DFT results

the reaction cyclo[CH(SiI3)CHCHCHCH]* → (Cp)* + SiI3* on Si-terminated TaSi2(10-12) / rev-vdW-DF2 (remark: this method missed its lab check) / energy barrier for the surface reaction from the adsorbed initial state: 0.84 eV / apparent activation barrier, referenced to the gas-phase reactant: -0.63 eV
α-Al2O3 (R-3c), S on O's site / r2SCAN with HSE06 band edges (remark: a further charge may be stable) / max. stable charge state q: 4 e / lowest stable defect charge state: 0.00 e
hydroxylated anatase TiO2(001), with 4.7 terminal OH per nm², after replacing 3.1 OH per nm² by F, reaction OH(surface) + HF(g) → F(surface) + H2O(g), periodic surface cell, 1.28 nm² in area / rev-vdW-DF2//r2SCAN+rVV10 (remark: not checked against measurements; a rebuilt layer, which a real surface needn't reach) / avg. reaction energy, zero to current coverage: -0.37 eV / coverage-averaged reaction energy, 1.6 nm⁻² → this coverage: -0.33 eV
dissociation of adsorbed CH2OH into HCHO* and H* on Al-terminated RuAl(100) / r2SCAN+rVV10//rev-vdW-DF2 (remark: not checked against measurements) / ΔrE for separately adsorbed species: -0.01 eV
water-induced splitting of the Si–N linkage of Si(NH2)2(OH)-N(SiH3)2 (a molecular model of silicon nitride) in aqueous media, associative pathway in pure water, 3 extra explicit H2O / PBE0-D3(BJ)/SMD//B3LYP-D4 (remark: this method missed its lab check; probably overstates the barrier, as another protonated group would leave first; ωB97M-V's Si-N barriers are far below those from measured etch rates) / Gibbs energy of activation at 25 °C taken as the largest increase from the reactants or any preceding minimum on or off the reaction path: 73.1 kJ/mol / log₁₀(k_TST/s⁻¹) per bond (pure H₂O, 25 °C): 0.0
Ag(111) + 10.4 Cl/nm² (adsorbed on the bare surface), reaction HCl(g) → Cl(surface) + 1/2 H2(g), periodic surface cell, 0.86 nm² in area / RPBE//r2SCAN+rVV10 (remark: r2SCAN+rVV10 missed its lab check; a rebuilt layer, which a real surface needn't reach) / avg. reaction energy, zero to current coverage: -0.03 eV
zinc-blende InP (F-43m), Cl on P's site, charge +2, atom: In with 3 P at 2.51 Å and 1 Cl at 2.87 Å, 2.9 Å from the defect / HSE06 ΔSCF on r2SCAN geometries (remark: such values missed their lab check, which had only other elements; one k-point can split like atoms by about 0.3 eV) / In 3d BE shift vs. pristine crystal: 1.06 eV
Zr2Sb (I4/mmm), r2SCAN-relaxed structure / PBEsol + Boltzmann transport with a constant mean free path (remark: not checked against measurements) / orbital MR (B ⊥ I, Bλ = 100 T nm, three-axis average): 2.4 % / orbital MR (B ⊥ I, Bλ = 1000 T nm, three-axis average): 66 % / orbital Δρ/ρ (B ∥ I, three-axis average, Bℓ = 100 T nm): 1.3 % / orbital Δρ/ρ (B ∥ I, three-axis average, Bℓ = 1000 T nm): 22 %